- triclinic Ga4Al2AsSb5 (space group P1, triclinic), Sn(Ga) center (next to 4 Sb), 1 in 12: DFT (PBEsol) (remark: doubtful) substitutional energy 0.85 eV
- rock-salt ZnO (space group Fm-3m), Sn substituting for Zn, 1 in 27: DFT (r2SCAN) substitutional energy 2.89 eV
- orthorhombic IrCuAl2 (space group Cmme, orthorhombic), Si(Al) center (12-fold site), 1 in 24: DFT (PBEsol) substitutional energy 0.70 eV
- rock salt InP (space group Fm-3m, cubic), Mg(In) center, 1 in 16: optB88-vdW (remark: doubtful: it includes the strain energy of another functional's geometry) substitutional energy -0.75 eV
- pyrite-type PdN2, vanadium atom occupying a Pd lattice site, 1 in 16: r²SCAN+D3(BJ) (remark: doubtful) substitutional energy -1.50 eV
- monoclinic PtPdNi3 (space group C2/m, monoclinic), Au(Pd) center, 1 in 6: PET-OMat-S (machine-learned potential) substitutional energy 0.21 eV
- triclinic NaLaS2O8 (space group P-1, triclinic), Sr(La) center, 1 in 4: DFT (r2SCAN) substitutional energy 4.07 eV
- chalcopyrite ZnSnAs2 (space group I-42d), Ge substituting for As, 1 in 16: MACE-MPA-0 (machine-learned potential) substitutional energy 0.69 eV
- orthorhombic Co2Si, Fe(Si) center, 1 in 8: MACE-MPA-0 (machine-learned potential) substitutional energy 1.88 eV
- monoclinic Ba3Pt7Ga2 (space group C2/m, monoclinic), Al(Pt) center (6-fold site), 1 in 21: DFT (r2SCAN) (remark: doubtful) substitutional energy 0.10 eV
- In3Ga2Al3As8 (space group Cm), Ge substituting for Al (site 1 of 3), 1 in 9: DFT (r2SCAN) (remark: doubtful) substitutional energy 1.91 eV
- 4Hb-TaSe2 (space group P63/mmc, hexagonal), Ru(Ta) center (site 2 of 2), 1 in 12: r²SCAN+D3(BJ) substitutional energy 0.85 eV